First-principles data

Ca3GeSi2O9 in P-1, (10-1) surface
functional: r²SCAN
surface energy per unit area: 0.85 J/m2

tetragonal Cd3 Te4 Zn1 in I-42m
functional: r²SCAN
formation enthalpy: -0.56 eV atom⁻¹

cubic Ac1 Ca1 Tl2 in Fm-3m
functional: r²SCAN
mean formation energy of a set of vacancies: 0.82 eV

monoclinic Ca15 Sb16 Sc1 Sr8 in Cm
functional: HSEsol
mean atomic volume: 35.1 Å^3/atom

monoclinic Al2 Ga1 In1 O6 in Cm
functional: DD-r2SCANH with spin-orbit coupling
DD-r²SCANH E_g(min. direct) − E_g(fundamental): 0.10 eV

monoclinic Ho1 Ir1 O6 Sr2 in C2/m
functional: r²SCAN
decomposition energy per O2 released: 3.48 eV per molecule
first-stage gravimetric O2 release capacity: 4.5 %

tetragonal Al3 Os2 in I4/mmm
functional: r²SCAN
calculated energy gap: 0.00 eV

2H-LiTaS2 in P6_3/mmc, neutral S monovacancy (V_S), at the S-rich extreme
functional: r²SCAN
formation energy: 4.06 eV

Mn2Pd5In in Pbam
functional: r²SCAN
mean atomic volume: 15.5 Å^3/atom

trigonal Al16 Ho1 O64 Si16 Sr7 in P-3
functional: r²SCAN
remark: 4f levels left out
calculated energy gap: 0.00 eV

monoclinic O4 Pt1 Sn1 in P2/m
functional: r²SCAN
net magnetization: 0.00 Bohr magnetons per atom

SrHf5N7 in Cmcm
functional: r²SCAN
mass density: 10.73 g/cm^3
formation energy ΔE_cp relative to the most competing phases: -7 meV per atom
cohesive energy: 7.05 eV atom⁻¹
density of states at the Fermi level: 0.11 per eV per atom

tetragonal Cd1 Mg1 P4 Si2 in I-4, B atom occupying a Si lattice site (B_Si)
functional: the study of a defect (r2SCAN, along one configuration coordinate)
defect Huang-Rhys factor S: 3.2
width of the acceptor-related luminescence band at room temperature: 0.22 eV

Ge2SbTe4 in C2/m
functional: r2SCAN+rVV10, with faces that a learned potential relaxed and DFT didn't
formation energy of a 5 nm nanoparticle from MLIP-relaxed slabs (no DFT relaxation): 0.070 eV atom⁻¹

Ca8Y7Bi8RhSe32 in C2/m
functional: HSEsol
mean atomic volume: 27.6 Å^3/atom

monoclinic Co1 Li24 Nb7 O32 in Cm
functional: r²SCAN
modulus of rigidity: 63 GPa
elastic modulus (E): 157 GPa

tetragonal Sn1 Ta2 W1 in P4_2/mmc
functional: r²SCAN
mass density: 15.51 g/cm^3
formation energy ΔE_cp relative to the most competing phases: 86 meV per atom
cohesive energy: 6.79 eV atom⁻¹
density of states at the Fermi level: 0.30 per eV per atom

orthorhombic In3 Ir1 in Pnma
functional: r²SCAN
modulus of rigidity: 41 GPa
elastic modulus (E): 109 GPa

orthorhombic Al3 Ni1 Y1 in Pnma
functional: r²SCAN
modulus of rigidity: 66 GPa
elastic modulus (E): 163 GPa

monoclinic Ba1 S2 in C2/c
functional: r²SCAN
mass density: 3.74 g/cm^3
formation energy ΔE_cp relative to the most competing phases: -8 meV per atom
cohesive energy: 4.32 eV atom⁻¹
experiment: density = 3.84 g/cm³ (YbS2 type, single crystal, X-ray density, X-ray diffraction)

tetragonal Ga4 Ge1 Sb2 Te1 in I-42m
functional: r2SCAN+rVV10
modulus of rigidity: 34 GPa
elastic modulus (E): 85 GPa

tetragonal Co3 Fe13 in P4/mmm, (2 1 0) face
functional: r²SCAN
surface energy per unit area: 2.70 J/m2

tetragonal Na2 Rb1 Sb1 Se4 in I-42m
functional: HSEsol
calculated energy gap: 2.57 eV

tetragonal B1 Mn2 Pd6 in P4/mmm
functional: r²SCAN
formation enthalpy: -0.39 eV atom⁻¹